Calculated properties

compound	case	functional	remark	result
interstitially incorporated Ga in amorphous W64B20N16	geometry-optimized from the largest cavities, site average	PBEsol on r2SCAN geometries	the same calculation in r2SCAN missed its lab check; a learned potential made the glass; the glass settled further at some sites; other atoms move most in some hops; single hops understate the barrier to diffusion	minimum single-hop barrier 2.56 eV; saddle-point solution energy of the lowest-barrier hop vs. bulk Ga 2.94 eV
interstitially incorporated P in amorphous Ir45Ta55	geometry-optimized from the largest cavities, site average	r2SCAN meta-GGA	this method missed its lab check; a learned potential made the glass; single hops understate the barrier to diffusion	minimum single-hop barrier 1.01 eV
interstitially incorporated Na in amorphous Zr41Si11N48	geometry-optimized from the largest cavities, site average	r2SCAN meta-GGA	this method missed its lab check; a learned potential made the glass; other atoms move most in some hops; single hops understate the barrier to diffusion	minimum single-hop barrier 1.57 eV; saddle-point solution energy of the lowest-barrier hop vs. bulk Na 1.86 eV
interstitially incorporated Ag in amorphous W64B20N16	geometry-optimized from the largest cavities, site average	PBEsol on r2SCAN geometries	the same calculation in r2SCAN missed its lab check; a learned potential made the glass; the glass settled further at some sites; other atoms move most in some hops; single hops understate the barrier to diffusion	minimum single-hop barrier 2.37 eV; saddle-point solution energy of the lowest-barrier hop vs. bulk Ag 4.16 eV
interstitially incorporated Ag in amorphous ZrB2	geometry-optimized from the largest cavities, site average	r2SCAN meta-GGA	this method missed its lab check; a learned potential made the glass; single hops understate the barrier to diffusion	minimum single-hop barrier 2.77 eV; saddle-point solution energy of the lowest-barrier hop vs. bulk Ag 4.04 eV
interstitially incorporated Pd in amorphous NbN	geometry-optimized from the largest cavities, site average	RPBE on r2SCAN geometries	the same calculation in r2SCAN missed its lab check; a learned potential made the glass; the glass settled further at some sites; single hops understate the barrier to diffusion	minimum single-hop barrier 1.96 eV; saddle-point solution energy of the lowest-barrier hop vs. bulk Pd 2.66 eV
an extra Bi atom in amorphous TaB2	relaxed from the largest voids, mean over sites	r2SCAN meta-GGA	this method missed its lab check; a learned potential made the glass; other atoms move most in some hops; single hops understate the barrier to diffusion	minimum single-hop barrier 3.87 eV; saddle-point solution energy of the lowest-barrier hop vs. bulk Bi 9.17 eV
interstitially incorporated Ag in amorphous Ru46W28N26	geometry-optimized from the largest cavities, site average	RPBE on r2SCAN geometries	the same calculation in r2SCAN missed its lab check; a learned potential made the glass; the glass settled further at some sites; single hops understate the barrier to diffusion	minimum single-hop barrier 1.91 eV; saddle-point solution energy of the lowest-barrier hop vs. bulk Ag 3.21 eV
interstitially incorporated Ta in amorphous Ir45Ta55	geometry-optimized from the largest cavities, site average	PBEsol on r2SCAN geometries	the same calculation in r2SCAN missed its lab check; a learned potential made the glass; other atoms move most in some hops; single hops understate the barrier to diffusion	minimum single-hop barrier 1.55 eV
an extra Nb atom in amorphous Ti35Al15N50	relaxed from the largest voids, mean over sites	r2SCAN meta-GGA	this method missed its lab check; a learned potential made the glass; single hops understate the barrier to diffusion	minimum single-hop barrier 2.34 eV; saddle-point solution energy of the lowest-barrier hop vs. bulk Nb 2.75 eV
interstitially incorporated Zn in amorphous Ta75Si25	geometry-optimized from the largest cavities, site average	r2SCAN meta-GGA	this method missed its lab check; a learned potential made the glass; some hops don't start from their lowest state; single hops understate the barrier to diffusion	minimum single-hop barrier 0.73 eV; saddle-point solution energy of the lowest-barrier hop vs. bulk Zn 1.94 eV
interstitially incorporated P in amorphous Ti42Si8N50	geometry-optimized from the largest cavities, site average	PBEsol on r2SCAN geometries	the same calculation in r2SCAN missed its lab check; a learned potential made the glass; other atoms move most in some hops; the glass settled further at some sites; single hops understate the barrier to diffusion	minimum single-hop barrier 1.31 eV; saddle-point solution energy of the lowest-barrier hop vs. bulk P 0.99 eV
an extra Pt atom in amorphous W4N	relaxed from the largest voids, mean over sites	r2SCAN meta-GGA	this method missed its lab check; a learned potential made the glass; some hops end in hardly any well; other atoms move most in some hops; the glass settled further at some sites; single hops understate the barrier to diffusion	minimum single-hop barrier 2.21 eV; saddle-point solution energy of the lowest-barrier hop vs. bulk Pt 1.49 eV
an extra Y atom in amorphous Cu50Zr50	relaxed from the largest voids, mean over sites	r2SCAN meta-GGA	this method missed its lab check; a learned potential made the glass; some hops end in hardly any well; single hops understate the barrier to diffusion	minimum single-hop barrier 1.56 eV
interstitially incorporated Mo in amorphous W2N	geometry-optimized from the largest cavities, site average	RPBE on r2SCAN geometries	the same calculation in r2SCAN missed its lab check; a learned potential made the glass; some hops end in hardly any well; single hops understate the barrier to diffusion	minimum single-hop barrier 1.07 eV
interstitially incorporated Bi in amorphous TiN	geometry-optimized from the largest cavities, site average	PBEsol on r2SCAN geometries	the same calculation in r2SCAN missed its lab check; a learned potential made the glass; other atoms move most in some hops; single hops understate the barrier to diffusion	minimum single-hop barrier 2.19 eV; saddle-point solution energy of the lowest-barrier hop vs. bulk Bi 4.01 eV